Simulation summary

BaTiS2O (P4/mmm) by DFT (PBEsol) (remark: doubtful: the cell and its end members may not have kept one structure) → mixing energy relative to BaTiO3 and BaTiS3 in the Pm-3m structure 46.87 meV atom⁻¹